Simulation summary

compound	space group	case	method	remark	result
the gas-phase ion-pair formation e⁻ + BH(NMe3) → BH⁻ + NMe3⁺ + e⁻	-	-	r2SCAN-D4//ωB97X-D3(BJ)	not checked against measurements; a ground state's spin is unsure	thermochemical threshold at 0 K 8.21 eV
amorphous Si3N4 with 4.3 NH2 and 4.3 NH per nm²	-	reaction [C5H7O2]* + Hf(MeCp)2Me(OMe) → Me* + [C5H7O2]Hf(MeCp)2(OMe) (Hf(MeCp)2Me(OMe) = methoxo(methyl)bis(methylcyclopentadienyl)hafnium) at a full inhibitor layer of acetylacetone (enol) (bound by Hacac + NH2* → C5H7O2* + NH3; 3.4 per nm²), 1.16 nm² cell, gas at 10 Pa	transition-state theory on HSE06-D3(BJ)//r2SCAN+rVV10	not checked against measurements; from a constrained structure, not a true saddle; its edge-sharing tetrahedra may be unusually reactive; one patch of a glass that a learned potential made; the slab has a lower form; with estimated vibrations	Arrhenius activation energy at 250 °C, relative to the adsorbed state 6.11 eV; log10 of the rate constant from the adsorbed state in s⁻¹ at 250 °C -49.0; log10 of the reactive sticking probability at 250 °C -60.8
Cu(111) under a methylated silica monolayer that faces it with 4 metal-bound oxygens per Si8O12 cell	-	simplified model of a low-permittivity dielectric	RPBE+D4	not checked against measurements; an idealized interface; its dispersion energy is unsure	energy gained as the hydroxylated monolayer bonds to the metal and releases H2 (positive if favorable) 0.462 J/m²
MoS2	P63/mmc	2H polytype, in tension along [2-1-10], other stresses relaxed	rev-vdW-DF2	-	true stress at 1% tensile strain 1.99 GPa; true stress at 2.5% tensile strain 4.67 GPa; true stress at 5% tensile strain 8.41 GPa; true stress at 7.5% tensile strain 11.4 GPa; true stress at 10% tensile strain 13.6 GPa; true stress at 12.5% tensile strain 15.1 GPa
amorphous InGaZnO4 with 6.9 OH per nm²	-	F atom (in F6Mo; bonded to Mo; one of 3 alike) of reacted MoF6 (turned into F6MoO (with O from the slab, on In and Zn)), coverage 0.86 per nm²	HSE06 ΔSCF on r2SCAN+rVV10 geometries	not checked against measurements; one small patch, and a learned potential made the glass; the surface is metastable, as it has a lower form; other products may be lower; less sure, as electrons probably drifted into a level that the hole pulls down	ΔBE(F 1s) vs. F bonded to Mo in MoF₆(g) -3.22 eV
AbA CaC AbA CaC AbA stacking polytype of 5-layer WSe₂	-	registry given bottom first, anions in caps	LDA	not checked against measurements; the LDA lacks long-range dispersion	interlayer binding energy per van der Waals gap 12.43 meV Å⁻²
Mo(110) (clean surface)	-	N atom (bonded to 3 F, and to Mo of the surface) of intact adsorbed NF3, adsorption density 0.89 nm⁻²	RPBE ΔSCF on r2SCAN+rVV10 geometries	not checked against measurements; at best metastable, as a reacted form is lower	shift in N 1s core ionisation energy (binding energy plus adsorbate-free surface work function) relative to nitrogen attached to 3 F in NF₃ gas -4.98 eV
amorphous SiO₂ with 4.1 OH/nm²	-	RuO4 adsorbed on a full inhibitor layer of 2,2,6,6-tetramethyl-3,5-heptanedione (enol) (bound by Hthd + OH* → C11H19O2* + H2O; 1.4 per nm²), in-plane cell area 1.45 nm²	HSE06-D3(BJ)//r2SCAN+rVV10	not checked against measurements; one patch of a glass that a learned potential made; the reference layer relaxed to a lower form; the slab has a lower form	molecular ΔE_ads (negative for binding) -0.48 eV